Computed values

## sodium cuprate(III) (space group C2/m), temperature: 300
Boltzmann equation in r2SCAN+U results
mean lattice thermal conductivity at 300 K by the Boltzmann equation in r2SCAN+U: 18.55 W/(m K)
lattice thermal conductivity in r2SCAN+U at 300 K in the worst direction: 5.91 W/(m K)
ratio of the lattice thermal conductivity in r2SCAN+U at 300 K in the best direction to that in the worst: 6.8
mean width of the phonons, as a share of their frequency, in r2SCAN+U at 300 K: 1.8 %
share of the lattice thermal conductivity that is tunnelling between modes at 300 K by the Boltzmann equation in r2SCAN+U: 1.14 %

## W2Zn3Pb2SrO12 (space group I4_1/acd), temperature: 300
Boltzmann equation in r2SCAN+U results
mean lattice thermal conductivity at 300 K by the Boltzmann equation in r2SCAN+U: 1.36 W/(m K)
lattice thermal conductivity in its worst direction at 300 K by the Boltzmann equation in r2SCAN+U: 1.33 W/(m K)
ratio of the best direction's lattice thermal conductivity to the worst's at 300 K by the Boltzmann equation in r2SCAN+U: 1.07
mean width of the phonons, as a share of their frequency, in r2SCAN+U at 300 K: 4.4 %
share of the lattice thermal conductivity that is tunnelling between modes in r2SCAN+U at 300 K: 48 %

## V6Ti4RbCsO24 (space group R-3), temperature: 300
Boltzmann equation in r2SCAN+U results
mean lattice thermal conductivity at 300 K by the Boltzmann equation in r2SCAN+U: 1.43 W/(m K)
lattice thermal conductivity in its worst direction at 300 K by the Boltzmann equation in r2SCAN+U: 1.41 W/(m K)
ratio of the best direction's lattice thermal conductivity to the worst's at 300 K by the Boltzmann equation in r2SCAN+U: 1.06
mean width of the phonons, as a share of their frequency, in r2SCAN+U at 300 K: 5.4 %
share of the lattice thermal conductivity that is tunnelling between modes in r2SCAN+U at 300 K: 60 %

## Fe3Ge2O8 (space group C2/m), temperature: 300
Boltzmann equation in r2SCAN+U results
remark: without scattering by spins
mean lattice thermal conductivity at 300 K by the Boltzmann equation in r2SCAN+U: 8.25 W/(m K)
lattice thermal conductivity in r2SCAN+U at 300 K in the worst direction: 3.95 W/(m K)
ratio of the lattice thermal conductivity in r2SCAN+U at 300 K in the best direction to that in the worst: 4

## WCu3O6 (space group Pa-3), temperature: 300
Boltzmann equation in r2SCAN+U results
remark: without scattering by spins
mean lattice thermal conductivity at 300 K by the Boltzmann equation in r2SCAN+U: 1.58 W/(m K)
lattice thermal conductivity in its worst direction at 300 K by the Boltzmann equation in r2SCAN+U: 1.58 W/(m K)
ratio of the best direction's lattice thermal conductivity to the worst's at 300 K by the Boltzmann equation in r2SCAN+U: 1.00

## MoAl2ScO6 (space group R-3m), temperature: 300, grain: 20
Boltzmann equation in r2SCAN+U results
remark: without scattering by spins
mean lattice thermal conductivity at 300 K by the Boltzmann equation in r2SCAN+U: 24.56 W/(m K)
lattice thermal conductivity in its worst direction at 300 K by the Boltzmann equation in r2SCAN+U: 16.22 W/(m K)
ratio of the best direction's lattice thermal conductivity to the worst's at 300 K by the Boltzmann equation in r2SCAN+U: 1.77
mean lattice thermal conductivity in r2SCAN+U at 300 K in grains of 20 nm: 9.0 W/(m K)

## delafossite cuprous aluminate (space group R-3m), temperature: 300
Boltzmann equation in r2SCAN+U results
mean lattice thermal conductivity at 300 K by the Boltzmann equation in r2SCAN+U: 61.60 W/(m K)
lattice thermal conductivity in r2SCAN+U at 300 K in the worst direction: 56.1 W/(m K)
ratio of the best direction's lattice thermal conductivity to the worst's at 300 K by the Boltzmann equation in r2SCAN+U: 1.30
mean width of the phonons, as a share of their frequency, at 300 K by the Boltzmann equation in r2SCAN+U: 1.83 %
share of the lattice thermal conductivity that is tunnelling between modes at 300 K by the Boltzmann equation in r2SCAN+U: 0.27 %
lab value: thermal conductivity = 3.5 W/(m K) (delafossite, 298 K, bulk material)

## V3KSi2O9 (space group P6_3/mmc), temperature: 300
Boltzmann equation in r2SCAN+U results
remark: without scattering by spins
mean lattice thermal conductivity at 300 K by the Boltzmann equation in r2SCAN+U: 8.95 W/(m K)
lattice thermal conductivity in r2SCAN+U at 300 K in the worst direction: 7.55 W/(m K)
ratio of the lattice thermal conductivity in r2SCAN+U at 300 K in the best direction to that in the worst: 1.3

## TiPtO4 (space group I4_1md), temperature: 300
Boltzmann equation in r2SCAN+U results
mean lattice thermal conductivity at 300 K by the Boltzmann equation in r2SCAN+U: 18.16 W/(m K)
lattice thermal conductivity in its worst direction at 300 K by the Boltzmann equation in r2SCAN+U: 16.72 W/(m K)
ratio of the best direction's lattice thermal conductivity to the worst's at 300 K by the Boltzmann equation in r2SCAN+U: 1.26
mean width of the phonons, as a share of their frequency, at 300 K by the Boltzmann equation in r2SCAN+U: 1.27 %
share of the lattice thermal conductivity that is tunnelling between modes at 300 K by the Boltzmann equation in r2SCAN+U: 2.61 %

## FeZnO2 (space group P4_2/mmc), temperature: 300
Boltzmann equation in r2SCAN+U results
remark: without scattering by spins
mean lattice thermal conductivity at 300 K by the Boltzmann equation in r2SCAN+U: 22.29 W/(m K)
lattice thermal conductivity in its worst direction at 300 K by the Boltzmann equation in r2SCAN+U: 13.04 W/(m K)
ratio of the best direction's lattice thermal conductivity to the worst's at 300 K by the Boltzmann equation in r2SCAN+U: 2.06

## CsCu3O2 (space group P-3m1), temperature: 300
Boltzmann equation in r2SCAN+U results
mean lattice thermal conductivity at 300 K by the Boltzmann equation in r2SCAN+U: 1.23 W/(m K)
lattice thermal conductivity in its worst direction at 300 K by the Boltzmann equation in r2SCAN+U: 0.49 W/(m K)
ratio of the best direction's lattice thermal conductivity to the worst's at 300 K by the Boltzmann equation in r2SCAN+U: 3.29
mean width of the phonons, as a share of their frequency, at 300 K by the Boltzmann equation in r2SCAN+U: 4.03 %
share of the lattice thermal conductivity that is tunnelling between modes at 300 K by the Boltzmann equation in r2SCAN+U: 12.82 %

## TlV3O8 (space group P21/m), temperature: 300
Boltzmann equation in r2SCAN+U results
mean lattice thermal conductivity at 300 K by the Boltzmann equation in r2SCAN+U: 1.10 W/(m K)
lattice thermal conductivity in its worst direction at 300 K by the Boltzmann equation in r2SCAN+U: 0.47 W/(m K)
ratio of the best direction's lattice thermal conductivity to the worst's at 300 K by the Boltzmann equation in r2SCAN+U: 3.07
mean width of the phonons, as a share of their frequency, in r2SCAN+U at 300 K: 3.5 %
share of the lattice thermal conductivity that is tunnelling between modes in r2SCAN+U at 300 K: 30 %

## Cr4AlNaO8 (space group F-43m), temperature: 300
Boltzmann equation in r2SCAN+U results
remark: without scattering by spins
mean lattice thermal conductivity at 300 K by the Boltzmann equation in r2SCAN+U: 24.75 W/(m K)
lattice thermal conductivity in r2SCAN+U at 300 K in the worst direction: 24.7 W/(m K)
ratio of the best direction's lattice thermal conductivity to the worst's at 300 K by the Boltzmann equation in r2SCAN+U: 1.00

## 2H-CuYO2, temperature: 300
Boltzmann equation in r2SCAN+U results
mean lattice thermal conductivity at 300 K by the Boltzmann equation in r2SCAN+U: 22.46 W/(m K)
lattice thermal conductivity in r2SCAN+U at 300 K in the worst direction: 19.6 W/(m K)
ratio of the best direction's lattice thermal conductivity to the worst's at 300 K by the Boltzmann equation in r2SCAN+U: 1.44
mean width of the phonons, as a share of their frequency, at 300 K by the Boltzmann equation in r2SCAN+U: 1.56 %
share of the lattice thermal conductivity that is tunnelling between modes at 300 K by the Boltzmann equation in r2SCAN+U: 0.69 %

## MgMoO4 (space group P21/m), temperature: 300
Boltzmann equation in r2SCAN+U results
mean lattice thermal conductivity at 300 K by the Boltzmann equation in r2SCAN+U: 2.26 W/(m K)
lattice thermal conductivity in its worst direction at 300 K by the Boltzmann equation in r2SCAN+U: 1.86 W/(m K)
ratio of the best direction's lattice thermal conductivity to the worst's at 300 K by the Boltzmann equation in r2SCAN+U: 1.53
mean width of the phonons, as a share of their frequency, in r2SCAN+U at 300 K: 2.5 %
share of the lattice thermal conductivity that is tunnelling between modes in r2SCAN+U at 300 K: 26 %

## Ni2NaO4 (space group P2_1/m), temperature: 300
Boltzmann equation in r2SCAN+U results
remark: without scattering by spins
mean lattice thermal conductivity at 300 K by the Boltzmann equation in r2SCAN+U: 13.61 W/(m K)
lattice thermal conductivity in r2SCAN+U at 300 K in the worst direction: 3.33 W/(m K)
ratio of the lattice thermal conductivity in r2SCAN+U at 300 K in the best direction to that in the worst: 6.9